Simulation summary

Y2ScGaN4 (space group C2/m), neutral Y-on-Sc antisite, 32-atom cell, from the pure elements
functional: DFT (PBEsol)
formation energy E<sub>f</sub>: 0.7 eV

orthorhombic Mg<sub>3</sub>Pb<sub>5</sub>S<sub>8</sub> (space group Amm2, orthorhombic), neutral V<sub>S</sub> (site 2 of 6), pure-element reservoirs, 32-atom supercell
functional: HSE06 hybrid DFT
remark: doubtful: it includes the strain energy of another functional's geometry
formation energy E<sub>f</sub>: 2.6 eV

Ta2Mo3 (space group I4/mmm), neutral Mo vacancy (8-fold site), 25-atom cell, Mo-rich
functional: SOGGA
remark: doubtful: it includes the strain energy of another functional's geometry
formation energy E<sub>f</sub>: 3.8 eV

trigonal CoGa<sub>2</sub>Al<sub>6</sub> (space group P31m, trigonal), neutral Al<sub>Ga</sub>, pure-element reservoirs, 54-atom supercell
functional: r2SCAN meta-GGA
formation energy E<sub>f</sub>: 0.3 eV